{"formula": "Ga vacancy near the interface of Al2O3 on the Ga-terminated surface of GaAs(001)", "case": "6.1 Å into the GaAs from interface 1, the upper cation-terminated (001) face of GaAs against Al2O3, at a site bonded to 4 As", "xc": "DFT-HSE06", "remark": "one site in one model; not converged with the cell's size; this method missed its lab check", "vertical trap level above EV of GaAs, charge state -2 → -3 [eV]": 0.89, "structural relaxation energy after vertical charging, q = -2 to q = -3 [eV]": 0.20, "vertical trap level above EV of GaAs, charge state -3 → -2 [eV]": 0.54, "structural relaxation energy after vertical charging, q = -3 to q = -2 [eV]": 0.14, "mass-weighted displacement ΔQ between charge states -2 and -3 [amu^½ Å]": 2.5}